First-principles data

| formula | system | theory | remark | charge transition level above the a-Si3N4 VBM for -3 → -2, at the fixed geometry of the initial charge state [eV] | E(q = -2, geometry of q = -3) − E(q = -2, relaxed geometry) [eV] | configuration-coordinate difference ΔQ between the -2 and -3 charge states [amu^½ Å] |
|---|---|---|---|---|---|---|
| N-vacancy defect near the interface of an amorphous Al2O3 film on amorphous Si3N4 | at a depth of 5.2 Å in amorphous Si3N4 from interface 2, 3-fold coordinated by Si | HSE06 | one site in one model; a metastable level; not converged with the cell's size; this method missed its lab check; includes rebonding | 1.76 | 0.41 | 7.0 |